C (Fd-3m), cleavage fracture on (311) planes, cut between atomic planes 0.80 Å apart by DFT (r2SCAN) → traction (at a rigid opening of 0.15 Å) 95.6 GPa, traction (at a rigid opening of 0.3 Å) 153.1 GPa, traction (at a rigid opening of 0.45 Å) 182.0 GPa, traction (at a rigid opening of 0.55 Å) 189.1 GPa, traction (at a rigid opening of 0.6 Å) 187.8 GPa, traction (at a rigid opening of 0.8 Å) 127.4 GPa